Calculated properties

rock-salt YN
functional: HSE06 + spin-orbit coupling
undoped Seebeck coefficient (600 K): -382 μV/K
undoped Seebeck coefficient (900 K): -255 μV/K

Ga2Te3 (Imm2)
functional: r2SCAN + spin-orbit coupling
remark: The undoped crystal's own electrons and holes change the coefficient by 10 μV/K or more up to 10¹⁸ per cm³ at 600 K and up to 10¹⁹ at 900 K, and the second set's often at heavier doping and lower temperature too. Those values, of which some even have their sign reversed, hang on the gap, and on giving electrons and holes the same relaxation time. r2SCAN usually makes a gap too narrow. HSE06 gives these bands a gap of 0.92 eV
undoped Seebeck coefficient (c, 300 K): -619 μV/K
undoped Seebeck coefficient (c, 600 K): -368 μV/K
undoped Seebeck coefficient (c, 900 K): -292 μV/K